Computed values

Within PBE0-D3(BJ) on r2SCAN+rVV10 geometries, the reaction P=O + H2 → P(H)-OH of one molecule with one P=O bond in Si32P4O74 supercell representing PSG with Si/P = 8 (at a representative 1.45 Å P=O bond, attack at the P of the PO₄ unit with bonds of 1.45, 1.57, 1.58 and 1.58 Å, double-bond O linked to 1 P) (remark: the same calculation in r2SCAN+rVV10 missed its lab check on reaction energies; the glass is a bond-switching model) is found to have a reaction energy ΔE referenced to the isolated molecule and the bare glass, negative if favorable of 0.47 eV. the dissociation of adsorbed CH3OH into adsorbed CH2OH and H on Mo(321) with 1.2 preadsorbed ethylbenzene molecules per nm² (1.67 nm² cell, PhEt: ethylbenzene) was studied in RPBE//rev-vdW-DF2 (remark: not checked against measurements), where its ΔEr (each adsorbed species calculated separately) equals -0.59 eV. the reaction CCHCHCHC* → CHCHC* + CHC* on Ir(100) was studied in optB88-vdW//rev-vdW-DF2 (remark: not checked against measurements), where its ΔEr (each adsorbed species calculated separately) equals -0.02 eV. Within r2SCAN+rVV10//rev-vdW-DF2, the reaction Rh(CH2CHCHCH2)(Cp)* + O* → Rh(CH2CHCHCH2)* + cyclo[CH(O)CHCHCHCH]* on Rh(211) (remark: this method puts whole depositions too far uphill; the slab's lower magnetic state isn't used) is found to have a ΔEr (each adsorbed species calculated separately) of -0.26 eV.